Compound & Symmetry & Case & Theory & Remark & Result \\
\hline
amorphous indium gallium oxide with an atomic In:Ga ratio of 2:1 & - & O atom (bonded to 2 In and 1 Ga; 2.86 Å from the defect) at interstitial H (charge +1; as a hydroxyl; nearest metals Ga at 2.5 Å, Ga at 2.6 Å, In at 2.7 Å, In at 2.8 Å and In at 2.9 Å) & HSE06 on r2SCAN geometries & such values missed their lab check; a learned potential made the glass & ¹⁷O quadrupole coupling constant (C_Q) 5.55 MHz \\
bridged organosilica glass (SiCOH) with 25% CH$_2$ and 75% O bridges (simulated as Si$_{32}$C$_{16}$O$_{48}$H$_{32}$) & - & reaction Si-O + H2 → Si-H + H-O of one molecule with one Si-O bond, attack at the Si of one SiO3C1 unit, 1.63 Å bond picked for low saddle-point energy, leaving O shared by 2 Si with a bridging angle of 127° & transition-state theory on r2SCAN+rVV10 & not checked against measurements; the glass is a bond-switching model; the highest of 2 saddles; no tunnelling or back reaction & log10 of the frequency factor in s⁻¹ at 900 °C, zero-point term included 10.7 \\
cobalt disilicide (CoSi$_2$) & Fm$\bar{3}$m, #225 & fluorite structure, [111] tension at a constant hydrostatic pressure of 8 GPa, other stress components relaxed, stress and strain relative to the hydrostatic state & DFT (r2SCAN) & the structure may change to another form before the highest stress & H(ε = 10%) − H(ε = 0) in tension 75.0 meV per atom; H(ε = 12.5%) − H(ε = 0) in tension 104.7 meV per atom; H(ε = 15%) − H(ε = 0) in tension 143.2 meV per atom; H(ε = 17.5%) − H(ε = 0) in tension 190.0 meV per atom; H(ε = 20%) − H(ε = 0) in tension 243.6 meV per atom; H(ε = 22.5%) − H(ε = 0) in tension 302.7 meV per atom \\
iridium (Ir) & Fm$\bar{3}$m, #225 & freestanding 3 nm thick membrane with (110) surface orientation, made, number of atomic layers N = 22 & RPBE on rescaled r2SCAN geometries & - & DOS at E$_F$ 1.07 states/(eV atom) \\
rocksalt-structured AlN with 16.7% of its cation sites taken by Ca and 16.7% by Si & - & zero stress, one Al$_{32}$Ca$_8$Si$_8$N$_{48}$ special quasirandom structure (SQS) & r2SCAN+rVV10 & - & Al effective coordination number 5.0; average length of bonds to Al 2.009 Å; Si effective coordination number 4.1; average length of bonds to Si 1.792 Å; Ca effective coordination number 5.8; average length of bonds to Ca 2.339 Å \\
vacancy of Sn beside a vacancy of S in free-standing monolayer 1T-SnS2 & - & - & rev-vdW-DF2 & depends on the cell's size; not checked against measurements & formation energy when neutral (from α-Sn and α-S) 3.84 eV; E^f(q = 0) at the Sn-rich limit 3.28 eV; E^f(q = 0) at the S-rich limit 2.73 eV \\
CaPd2P2 & I4/mmm & (100) top surface, current in that plane and perpendicular to [010], single crystal with fully diffuse surfaces & r2SCAN + a Boltzmann size-effect model & not checked against measurements; its bulk resistivity comes from a calculation that missed its lab check & film resistivity ρ at t = 5 nm, T = 295 K 17.4 uOhm cm; film resistivity ρ at t = 10 nm, T = 295 K 14.7 uOhm cm; film resistivity ρ at t = 20 nm, T = 295 K 13.1 uOhm cm \\
K$_4$Au$_7$Ge$_2$ & R$\bar{3}$m, #166 & structure optimized with r2SCAN & LAK & - & a-axis ρ₀λ figure of merit in the constant-mean-free-path approximation 54.6 ×10⁻¹⁶ Ω m²; c-axis ρ₀λ figure of merit in the constant-mean-free-path approximation 29.3 ×10⁻¹⁶ Ω m²; constant-mean-free-path ρλ (harmonic mean over the three principal axes) 42.4 ×10⁻¹⁶ Ω m² \\